Simulation summary

[LDA] Li2PbPH (Cmcm): density of states within about 0.2 eV of the Fermi level = 0.104 states/eV per atom
[WC] Au₅Co (Cmmm), on the lattice of CoPt5: density of states within about 0.2 eV of the Fermi level = 0.914 states/eV per atom, spin polarisation near the Fermi level = -69.14 %, largest spin moment on one atom = 1.542 μB
[WC] AuNiP (P4/nmm), on the lattice of RhNiP: density of states within about 0.2 eV of the Fermi level = 0.548 states/eV per atom
[LDA] Cu3Au-type Ni₃Pt, +1% biaxial strain in the (111) plane: density of states within about 0.2 eV of the Fermi level = 1.668 states/eV per atom, mean Fermi velocity = 2.514 10⁵ m/s, spin polarisation near the Fermi level = -57.74 %, largest spin moment on one atom = 0.647 μB, energy relative to the unstrained cell = 3.061 meV/atom, mean in-plane stress, positive in tension = 4.363 GPa
[PBEsol] Al₄NP₂Sb (Pmm2): density of states within about 0.2 eV of the Fermi level = 0.181 states/eV per atom
[PBEsol+SOC] Co₅Ir (P4/mmm): density of states within about 0.2 eV of the Fermi level = 1.353 states/eV per atom, largest spin moment on one atom = 1.704 μB, largest orbital moment on one atom, in size = 0.071 μB
[BEEF-vdW] Hg₂Mg₂S₅Sn (R3m), at 8 GPa: density of states within about 0.2 eV of the Fermi level = 0.145 states/eV per atom
[SCAN+rVV10] SrVMnP2 (I-4m2) (remark: doubtful): density of states within about 0.2 eV of the Fermi level = 0.394 states/eV per atom, spin polarisation near the Fermi level = -44.84 %, largest spin moment on one atom = 3.182 μB
[mBEEF] scandium phosphide (Pm3̄m): density of states within about 0.2 eV of the Fermi level = 0.419 states/eV per atom
[HSE12s+SOC] HfNbO₆Pb₂ (P4/mmm) (remark: doubtful): density of states within about 0.2 eV of the Fermi level = 0.404 states/eV per atom
[PBEsol] CuFe2Se4 (C2/m): density of states within about 0.2 eV of the Fermi level = 0.612 states/eV per atom, spin polarisation near the Fermi level = 23.80 %, largest spin moment on one atom = 0.831 μB
[PBEsol] MoZn (I4/mmm): density of states within about 0.2 eV of the Fermi level = 0.383 states/eV per atom
[r2SCAN] La4Ir3Ge (Pmm2), at 3 GPa: density of states within about 0.2 eV of the Fermi level = 0.524 states/eV per atom
[PBEsol] Co₃Hf₂Ni₄ (C2/m): density of states within about 0.2 eV of the Fermi level = 0.923 states/eV per atom, spin polarisation near the Fermi level = -21.30 %, largest spin moment on one atom = 0.891 μB
[PBEsol] C₃Pb₃Si₄ (R3m) (remark: doubtful): density of states within about 0.2 eV of the Fermi level = 0.270 states/eV per atom
[r2SCAN] ScHfTi2N4 (P2/m): density of states within about 0.2 eV of the Fermi level = 0.370 states/eV per atom
[LAK] IrCo3Ag3Cu (P-4m2): density of states within about 0.2 eV of the Fermi level = 0.622 states/eV per atom, spin polarisation near the Fermi level = -65.49 %, largest spin moment on one atom = 2.132 μB
[LDA] Zn6IrPt (P4/mmm): density of states within about 0.2 eV of the Fermi level = 0.285 states/eV per atom
[r2SCAN] InNTi₂ (P6₃/mmc): density of states within about 0.2 eV of the Fermi level = 0.532 states/eV per atom
[rVV10] FeHf₂N (P6₃/mmc), on the lattice of Hf2GaN: density of states within about 0.2 eV of the Fermi level = 0.504 states/eV per atom, spin polarisation near the Fermi level = 4.25 %, largest spin moment on one atom = 1.561 μB
[PBEsol] FePd3Ag (Cmcm): density of states within about 0.2 eV of the Fermi level = 0.618 states/eV per atom, spin polarisation near the Fermi level = -49.98 %, shear modulus (Hill average) = 61.74 GPa, Young's modulus (Hill average) = 166.3 GPa, largest spin moment on one atom = 3.309 μB, Poisson's ratio (Hill average) = 0.346
[MS-B86bl] BaPt3Ge (I4mm), on the lattice of BaAu3Ge: density of states within about 0.2 eV of the Fermi level = 0.634 states/eV per atom
[rev-vdW-DF2] Ta3W (Immm): density of states within about 0.2 eV of the Fermi level = 0.945 states/eV per atom, mean Fermi velocity = 5.057 10⁵ m/s
[HSE06] BiTh (R3̄m): density of states within about 0.2 eV of the Fermi level = 0.770 states/eV per atom, mean Fermi velocity = 7.024 10⁵ m/s
[PBEsol] CoRuSi (P4/nmm), +3% biaxial strain in the (001) plane, other dimensions held: density of states within about 0.2 eV of the Fermi level = 1.115 states/eV per atom, spin polarisation near the Fermi level = 11.35 %, largest spin moment on one atom = 0.618 μB, energy relative to the unstrained cell = 30.99 meV/atom, mean in-plane stress, positive in tension = 13.27 GPa
[LDA+SOC] Ti3WRu3Co (P4mm): density of states within about 0.2 eV of the Fermi level = 0.749 states/eV per atom, largest spin moment on one atom = 1.092 μB, largest orbital moment on one atom, in size = 0.091 μB
[r2SCAN] PuSbTe (P4/nmm): density of states within about 0.2 eV of the Fermi level = 0.368 states/eV per atom, spin polarisation near the Fermi level = 52.36 %, largest spin moment on one atom = 5.052 μB
[r2SCAN] rock-salt thorium mononitride: density of states within about 0.2 eV of the Fermi level = 0.471 states/eV per atom, mean Fermi velocity = 7.362 10⁵ m/s, shear modulus (Hill average) = 91.71 GPa, Young's modulus (Hill average) = 236.4 GPa, elastic constant C11 = 339.4 GPa, elastic constant C12 = 109.9 GPa
[r2SCAN] P₂ScTi (P4/mmm): density of states within about 0.2 eV of the Fermi level = 0.477 states/eV per atom, mean Fermi velocity = 4.939 10⁵ m/s
[HSE06] CdPb₂Te₃ (I4/mmm): density of states within about 0.2 eV of the Fermi level = 0.101 states/eV per atom, shear modulus (Hill average) = 23.23 GPa, Young's modulus (Hill average) = 58.78 GPa, elastic constant C11 = 67.70 GPa, elastic constant C12 = 36.83 GPa, elastic constant C13 = 15.49 GPa
[LDA (VWN)] Pt₇Sb (Fm3̄m): density of states within about 0.2 eV of the Fermi level = 1.127 states/eV per atom
[PBEsol] Fe₂GaInRh₄ (P4/mmm): density of states within about 0.2 eV of the Fermi level = 0.615 states/eV per atom, spin polarisation near the Fermi level = -56.72 %, largest spin moment on one atom = 3.146 μB, magnetocrystalline anisotropy (positive for an easy axis) = -0.135 meV/atom, magnetocrystalline anisotropy per volume (positive for an easy axis) = -1.558 MJ/m³, orbital moment of the most magnetic element = 0.071 μB